Simulation summary

transition-state theory on r²SCAN+rVV10 gives MoCl5 adsorbed on a full inhibitor layer of ethanol (bound by EtOH + OH* → C2H5O* + H2O; 3.4 per nm²), less one molecule per cell, on a-SiO2 slab with 4.1 surface OH per nm² (1.45 nm² supercell) (remark: not checked against measurements; one patch of a glass that a learned potential made; the slab has a lower form; with estimated vibrations) an Arrhenius activation energy of molecular desorption at 400 °C of 1.02 eV, a log10 of the desorption prefactor of the molecularly adsorbed species in s⁻¹ at 400 °C of 17.6, a log10[k_des,mol (s⁻¹)] at 250 °C of 7.7, a log10[k_des,mol (s⁻¹)] at 400 °C of 9.9 and a log10[k_des,mol (s⁻¹)] at 550 °C of 11.3.